Calculated properties

[r²SCAN] amorphous gallium-zinc oxide (1:5 Ga:Zn), O atom (bonded to 1 Ga and 2 Zn; 3.65 Å from the defect) at an O vacancy holding two H (charge +2; as one H on metal and a hydroxyl; the missing O was bonded to 2 Ga and 1 Zn; nearest metals Ga at 1.7 Å, Zn at 2.0 Å, Ga at 2.9 Å, Zn at 3.0 Å and Ga at 3.3 Å) (remark: not checked against measurements; a learned potential made the glass; without the cell's charged background, about 0.2 eV higher per unit of positive charge; with the core hole its sign may differ): initial-state chemical shift of the O 1s binding energy from its mean in the defect-free film = -0.30 eV, initial-state O 1s core-level shift (CLS) from the same atom's binding energy in the pristine structure = 0.21 eV
[r²SCAN] amorphous In-Ga-Zn-O (In:Ga:Zn = 10:1:1), O atom (bonded to 3 In and 1 Zn; 3.78 Å from the defect) at interstitial H (charge -1; as H on metal; nearest metals In at 1.9 Å, In at 2.2 Å, Ga at 2.9 Å, Zn at 2.9 Å and In at 3.1 Å) (remark: not checked against measurements; a learned potential made the glass; usually not the lowest form at this charge; without the cell's charged background, about 0.2 eV higher per unit of positive charge; with the core hole its sign may differ): initial-state chemical shift of the O 1s binding energy from its mean in the defect-free film = 0.21 eV, initial-state O 1s core-level shift (CLS) from the same atom's binding energy in the pristine structure = 0.01 eV
[r²SCAN] amorphous In-Ga-Zn-O (In:Ga:Zn = 1:4:1), O atom (bonded to 2 Ga and 1 Zn; 3.02 Å from the defect) at an O vacancy holding one H (charge +1; as H on metal; the missing O was bonded to 1 In and 2 Ga; nearest metals Ga at 2.1 Å, In at 2.5 Å, Ga at 2.6 Å, Ga at 3.2 Å and Ga at 3.4 Å) (remark: not checked against measurements; a learned potential made the glass; without the cell's charged background, about 0.2 eV higher per unit of positive charge; with the core hole its sign may differ): initial-state chemical shift of the O 1s binding energy from its mean in the defect-free film = 0.51 eV, initial-state O 1s core-level shift (CLS) from the same atom's binding energy in the pristine structure = 0.18 eV
[r²SCAN] amorphous gallium-zinc oxide (2:1 Ga:Zn), O atom (bonded to 2 Ga and 1 Zn; 2.43 Å from the defect) at an O vacancy with one H 2.0 Å away (charge -1; as H on metal; the missing O was bonded to 2 Ga and 2 Zn; the metals nearest to the vacant site are Ga at 1.5 Å, Zn at 1.6 Å, Ga at 2.0 Å, Zn at 2.7 Å and Zn at 2.8 Å) (remark: not checked against measurements; a learned potential made the glass; metals trap two of the electrons; without the cell's charged background, about 0.2 eV higher per unit of positive charge; with the core hole its sign may differ): initial-state chemical shift of the O 1s binding energy from its mean in the defect-free film = -0.57 eV, initial-state O 1s core-level shift (CLS) from the same atom's binding energy in the pristine structure = -0.16 eV
[r²SCAN] amorphous In-Ga-Zn-O (In:Ga:Zn = 1:2:1), O atom (bonded to 2 In and 1 Ga; 3.65 Å from the defect) at an O vacancy (charge 0; the missing O was bonded to 1 In and 2 Ga; nearest metals Ga at 1.6 Å, In at 1.9 Å, Ga at 2.4 Å, Zn at 2.8 Å and In at 3.6 Å) (remark: not checked against measurements; a learned potential made the glass; with the core hole its sign may differ): initial-state chemical shift of the O 1s binding energy from its mean in the defect-free film = -0.33 eV, initial-state O 1s core-level shift (CLS) from the same atom's binding energy in the pristine structure = -0.16 eV
[r²SCAN] amorphous gallium-zinc oxide (1:1 Ga:Zn), O atom (bonded to 2 Ga and 1 Zn; 2.81 Å from the defect) at an O vacancy holding one H (charge -1; as H on metal; the missing O was bonded to 2 Ga and 1 Zn; nearest metals Ga at 1.7 Å, Ga at 2.0 Å, Zn at 2.2 Å, Ga at 3.6 Å and Ga at 3.6 Å) (remark: not checked against measurements; a learned potential made the glass; metals trap two of the electrons; without the cell's charged background, about 0.2 eV higher per unit of positive charge; with the core hole its sign may differ): initial-state chemical shift of the O 1s binding energy from its mean in the defect-free film = -0.26 eV, initial-state O 1s core-level shift (CLS) from the same atom's binding energy in the pristine structure = 0.01 eV
[r²SCAN] amorphous In-Ga-Zn-O (In:Ga:Zn = 3:1:2), O atom (bonded to 1 In, 1 Ga and 1 Zn; 3.19 Å from the defect) at an O vacancy holding one H (charge +1; as H on metal; the missing O was bonded to 1 In and 2 Zn; nearest metals Zn at 1.9 Å, Zn at 2.0 Å, In at 2.1 Å, In at 3.3 Å and Ga at 3.4 Å) (remark: not checked against measurements; a learned potential made the glass; without the cell's charged background, about 0.2 eV higher per unit of positive charge; with the core hole its sign may differ): initial-state chemical shift of the O 1s binding energy from its mean in the defect-free film = -0.05 eV, initial-state O 1s core-level shift (CLS) from the same atom's binding energy in the pristine structure = 0.18 eV
[r²SCAN] amorphous In-Ga-Zn-O (In:Ga:Zn = 2:3:1), O atom (bonded to 2 Ga and 2 Zn; 3.60 Å from the defect) at interstitial H (charge -1; as H on metal; nearest metals Ga at 1.9 Å, Ga at 2.0 Å, In at 2.0 Å, Zn at 2.6 Å and In at 3.3 Å) (remark: not checked against measurements; a learned potential made the glass; usually not the lowest form at this charge; without the cell's charged background, about 0.2 eV higher per unit of positive charge; with the core hole its sign may differ): initial-state chemical shift of the O 1s binding energy from its mean in the defect-free film = 0.46 eV, initial-state O 1s core-level shift (CLS) from the same atom's binding energy in the pristine structure = -0.09 eV
[r²SCAN] amorphous In-Ga-Zn-O (In:Ga:Zn = 5:1:6), O atom (bonded to 2 In and 2 Zn; 3.40 Å from the defect) at an O vacancy (charge +2; the missing O was bonded to 1 In and 3 Zn; nearest metals Zn at 2.2 Å, In at 2.3 Å, Zn at 2.3 Å, Zn at 2.9 Å and Zn at 3.7 Å) (remark: not checked against measurements; a learned potential made the glass; includes a lasting rearrangement of the glass; without the cell's charged background, about 0.2 eV higher per unit of positive charge; with the core hole its sign may differ): initial-state chemical shift of the O 1s binding energy from its mean in the defect-free film = 0.60 eV, initial-state O 1s core-level shift (CLS) from the same atom's binding energy in the pristine structure = 0.13 eV
[r²SCAN] amorphous Ga-Zn oxide (Ga:Zn = 1:2), O atom (bonded to 1 Ga and 2 Zn; to 2 Ga and 2 Zn without the defect; 3.68 Å from the defect) at an O vacancy (charge +2; the missing O was bonded to 1 Ga and 2 Zn; nearest metals Zn at 1.8 Å, Ga at 1.9 Å, Zn at 2.2 Å, Ga at 3.1 Å and Zn at 3.4 Å) (remark: not checked against measurements; a learned potential made the glass; includes a lasting rearrangement of the glass; without the cell's charged background, about 0.2 eV higher per unit of positive charge; with the core hole its sign may differ): initial-state chemical shift of the O 1s binding energy from its mean in the defect-free film = -0.31 eV, initial-state O 1s core-level shift (CLS) from the same atom's binding energy in the pristine structure = -0.36 eV
[r²SCAN] amorphous In-Ga-Zn-O (In:Ga:Zn = 1:1:4), interstitial H (charge -1; with two electrons trapped on metals) (remark: not checked against measurements; a learned potential made the glass; without the cell's charged background, about 0.2 eV higher per unit of positive charge; with the core hole its sign may differ; most sites may ionize in a larger cell; some sites aren't minima in HSE06; some sites include a lasting rearrangement of the glass; most sites are probably less stable than at charge +1): defect-induced change in the average initial-state 1s binding energy of the same non-hydroxyl oxygen atoms within 4 Å of the defect (mean across 26 sites) = -0.07 eV, initial-state O 1s ⟨E_B(with defect) − E_B(without defect)⟩ over the same non-OH O atoms within 4 Å of the defect (minimum of 26 sites) = -0.36 eV, initial-state chemical shift of the O 1s binding energy (average for O up to 4 Å from the defect, OH groups excluded, relative to their own defect-free values, upper end of the range over 26 sites) = 0.12 eV
[r²SCAN] amorphous In-Zn oxide (In:Zn = 1:2), O atom (bonded to 4 Zn; 2.44 Å from the defect) at interstitial H (charge +1; as a hydroxyl; nearest metals Zn at 2.4 Å, Zn at 2.4 Å, Zn at 2.5 Å, Zn at 2.6 Å and In at 2.8 Å) (remark: not checked against measurements; a learned potential made the glass; without the cell's charged background, about 0.2 eV higher per unit of positive charge; with the core hole its sign may differ): initial-state chemical shift of the O 1s binding energy from its mean in the defect-free film = 0.18 eV, initial-state O 1s core-level shift (CLS) from the same atom's binding energy in the pristine structure = 0.11 eV